First-principles data

1. CdHgTe2 [P3m1]: PET-OMat-S (machine-learned potential) formation enthalpy -0.31 eV/atom
2. KTl<sub>2</sub>Bi [Fm-3m]: PBE+D3 (remark: doubtful: it includes the strain energy of another functional's geometry) formation enthalpy -0.23 eV/atom
3. ordered In<sub>0.6</sub>Ga<sub>0.4</sub>P<sub>0.4</sub>As<sub>0.6</sub> [R3m]: SCAN (remark: doubtful: it includes the strain energy of another functional's geometry) formation enthalpy -0.32 eV/atom
4. In<sub>2</sub>GaAs<sub>3</sub> [I-4m2]: PBEsol+D3 (remark: doubtful: it includes the strain energy of another functional's geometry) formation enthalpy -0.24 eV/atom